DFT results

1. molecular O2 at an interstitial site in a-Ga-Zn-O (Ga:Zn atomic ratio 2:1), void-adjacent site whose q = 0 configuration is triplet O2 with neither O metal-bound: HSE06 (relaxed in HSE06) (remark: a learned potential made the glass; not checked against measurements, and a related check on crystals missed; one site in one model) effective electron correlation energy (U) 0.41 eV
2. V_C near SiO2/4H-SiC on the polar (0001) and (000-1) faces, interface 2: SiO2 on the (000-1) C-polar face of 4H-SiC, site 0.6 Å into the 4H-SiC, 4 Si neighbours: r2SCAN meta-GGA (remark: one site in one model; the defect moves or rebonds away from this site; the same calculation in HSE06 missed its lab check) defect effective U parameter centered on charge state +1 0.65 eV, defect effective U parameter centered on charge state 0 0.88 eV